DFT results

Q: What does r²SCAN give for the Mo_Ru + N_i defect complex in hexagonal ruthenium metal (Ru) (P63/mmc) (96-site cell, d_pair = 2.02 Å, 4 host neighbors in common, CN(N–Ru) = 5)?
A: The V_rel(pair) − ΣV_rel(isolated defects) is -0.3 Å3, the maximum displacement d_max of the host atoms is 0.14 Å, the Mo Bader charge is 0.97 e, the minimum Mo-Ru distance is 2.59 Å, the off-center displacement of Mo is 0.12 Å and the N Bader charge is -1.16 e.